r2SCAN+rVV10 run on Sr3Zn2Sn2 (C2/m), Y substituting for Sr (12-fold site), 1 in 15 finished: density of states within about 0.4 eV of the Fermi level = 0.424 states/eV per atom
r²SCAN run on TiGaAl (I4₁/amd), point defect Nb_Ti, 1 in 8 finished: density of states within about 0.4 eV of the Fermi level = 0.429 states/eV per atom
HSE run on WMoO₄ (C2/m), point defect In_Mo, 1 in 6 (remark: doubtful: the cell isn't fully relaxed) finished: density of states within about 0.4 eV of the Fermi level = 0.159 states/eV per atom
HSEsol run on RhCoCu₂Al₆ (P3m1), point defect Hg_Al (next to 6 Al, 1 Co, 1 Cu and 3 Rh), 1 in 18 finished: density of states within about 0.4 eV of the Fermi level = 0.287 states/eV per atom
r²SCAN run on CuAl2-type Ta₂Ni, point defect Ru_Ni, 1 in 8 finished: density of states within about 0.4 eV of the Fermi level = 0.835 states/eV per atom
TM run on K3MoSe4 (I-43m) finished: density of states within about 0.4 eV of the Fermi level = 0.337 states/eV per atom, spin polarisation near the Fermi level = 77.15 %, largest spin moment on one atom = 0.777 μB
GGA-PBEsol run on YbCuSb (P6₃/mmc), point defect Zn_Cu, 1 in 8 (remark: doubtful: the average over energy may be far from the value at the Fermi level itself, and can even change the other way) finished: density of states within about 0.4 eV of the Fermi level = 2.878 states/eV per atom
r²SCAN run on Ta₇Cu₆ (R3̄m) finished: density of states within about 0.4 eV of the Fermi level = 0.724 states/eV per atom
r2SCAN+SOC run on Sr2Pd4Ga3Al (P-4m2) finished: density of states within about 0.4 eV of the Fermi level = 0.498 states/eV per atom
r2SCAN+SOC run on Ge₂Si₅C₅ (P3m1), neutral point defect Vac_Ge (3-fold site), 48-atom cell finished: density of states within about 0.4 eV of the Fermi level = 0.181 states/eV per atom
TASK run on LaAuSi (P6₃/mmc), point defect Cu_Au, 25% Cu finished: density of states within about 0.4 eV of the Fermi level = 0.389 states/eV per atom
GGA-PBEsol run on YScCS (P6₃mc) finished: density of states within about 0.4 eV of the Fermi level = 0.121 states/eV per atom